TiRu4 (I4/m) was studied in PET-MAD-S 1.6 (machine-learned potential), where its ΔE_f equals -0.16 eV atom⁻¹.
Within GGA-PBEsol, BaMgZrSe4 (P4/nbm) is found to have a frequency of the lowest Γ-point optical mode (negative values denote imaginary frequencies) of 32.45 cm^-1, a mean high-frequency relative permittivity of 5.485, a static refractive index n(0) averaged over directions of 2.342 and an optical birefringence (extraordinary minus ordinary) of -0.086.